Calculated properties

crystal	case	functional	remark	Zn 1s binding energy shift without final-state effects, relative to the Zn average in the defect-free film [eV]	Zn 1s binding energy shift in the initial-state approximation, relative to the same atom without the defect [eV]
melt-quenched amorphous InGaZnO$_4$ (quench rate 3 K/ps)	Zn atom (bonded to 3 O; 2.45 Å from the defect) at interstitial H (charge -1; as a hydroxyl; nearest metals Zn at 2.5 Å, In at 2.5 Å, Zn at 2.5 Å, In at 2.6 Å and Zn at 2.6 Å)	r2SCAN	not checked against measurements; a learned potential made the glass; it may ionize in a larger cell; metals trap two of the electrons, and in HSE06 such forms are almost never as stable as charge +1; includes a lasting rearrangement of the glass; without the cell's charged background, about 0.2 eV higher per unit of positive charge; with the core hole its sign may differ	0.29	-0.50
amorphous ternary oxide containing gallium and zinc in a mole ratio of 1 to 2	Zn atom (bonded to 4 O; 2.56 Å from the defect) at an O vacancy (charge +2; the missing O was bonded to 1 Ga and 2 Zn; nearest metals Zn at 1.9 Å, Ga at 2.2 Å, Zn at 2.6 Å, Ga at 3.2 Å and Ga at 3.9 Å)	r2SCAN	not checked against measurements; a learned potential made the glass; includes a lasting rearrangement of the glass; without the cell's charged background, about 0.2 eV higher per unit of positive charge; with the core hole its sign may differ	-0.06	0.30
amorphous ternary oxide containing gallium and zinc in a mole ratio of 2 to 1	Zn atom (bonded to 4 O; 3.87 Å from the defect) at interstitial H (charge +1; as a hydroxyl; nearest metals Ga at 2.4 Å, Zn at 2.5 Å, Ga at 2.5 Å, Ga at 2.6 Å and Zn at 3.3 Å)	r2SCAN	not checked against measurements; a learned potential made the glass; without the cell's charged background, about 0.2 eV higher per unit of positive charge; with the core hole its sign may differ	-0.12	0.05
amorphous ternary oxide containing indium and zinc in a mole ratio of 1 to 2	Zn atom (bonded to 4 O; 2.87 Å from the defect) at interstitial H (charge +1; as a hydroxyl; nearest metals Zn at 2.5 Å, Zn at 2.6 Å, Zn at 2.6 Å, Zn at 2.7 Å and Zn at 2.9 Å)	r2SCAN	not checked against measurements; a learned potential made the glass; without the cell's charged background, about 0.2 eV higher per unit of positive charge; with the core hole its sign may differ	0.36	0.07